Computed values

[PET-MAD-S 1.6 (machine-learned potential)] In₃BAs₃Sb in Pmm2, no. 25: polycrystalline shear modulus in the Voigt-Reuss-Hill approximation = 27.34 GPa, Young's modulus (Voigt–Reuss–Hill average) = 70.79 GPa, ν_VRH = 0.295, Vickers hardness H_V from an empirical formula = 4.129 GPa, longitudinal sound velocity v_l (polycrystalline) = 4.034 km s⁻¹, transverse sound velocity v_t of the polycrystalline aggregate = 2.177 km s⁻¹
[HSE06] BaCdO₂ in P3₁21, no. 152, fixed BaZnO₂ cell: calculated E_g^dir = 3.416 eV
[DD-r2SCANH] MgZn3S3Te in Amm2: calculated energy band gap = 2.69 eV
[HSE12s] NbRuCo₂ in P4/mmm, no. 123: elastic-constant Debye temperature T_D = 535.6 K
[r2SCAN] ordered K₀.₅Rb₀.₅IO₃ in Pm, no. 6 (remark: doubtful: the cell and its end members may not have kept one structure): alloy formation enthalpy from the Pmn21 parent compounds RbIO₃ and KIO₃ = 0.904 meV/atom
[r2SCAN+D3(BJ)] AgH4MoNS4 in I-4: lowest q = 0 optical phonon frequency ν_opt (minus sign if imaginary) = -179.9 cm⁻¹
[r2SCAN] CaLaIrGa in Amm2, no. 38: intrinsic resistivity at 300 K = 58.6 μΩ-cm
[r2SCAN] Zn3CdSSe2Te in P1: ΔE_f = -0.76 eV atom⁻¹